| Crystal | System | Theory | Remark | NQCC C_Q for ¹⁷O [MHz] |
|---|---|---|---|---|
| amorphous InGaZnO4 of low density (4.75 g/cm³) | O atom (bonded to 4 In at 2.12 to 2.38 Å), defect-free, quenched sample 2 | r2SCAN with semicore states | such values missed their lab check; a learned potential made the glass | 2.48 |